1. C (space group Fd-3m), Mn on C's site, charge -1: HSE06 hybrid DFT (remark: from a small supercell, whose images affect the defect strongly) Mn self-force constant (same in all directions) 47.4 eV/Å²
2. beta-Si₃N₄ (space group P6₃/m, No. 176), Mn incorporated on the Si sublattice, charge state -2, 5 unpaired electrons: HSE06 hybrid DFT (remark: its small supercell probably lowers the symmetry) on-site force constant of Mn along the softest direction 14.6 eV/Å², on-site IFC of Mn (intermediate axis) 16.6 eV/Å², on-site spring constant k_max of manganese in the direction of greatest stiffness 20.2 eV/Å²